Simulation summary

According to TM, Cs2LiRhF6 [P-3m1] has a calculated band gap of 2.53 eV.
Measurements on unstrained Au4Al (cubic) find a band gap of 0 eV (metallic, no gap). At the hybrid DFT (HSE06) level, Au4Al [C2/m] (constrained to the Zn4Al lattice) shows a calculated band gap of 0.00 eV.
At the GW (G₀W₀@HSE06) level, MgCdS2 [R3m] shows a calculated band gap of 3.55 eV.
At the B1WC level, ZnCd3Te3S [Cm] shows a calculated band gap of 1.50 eV.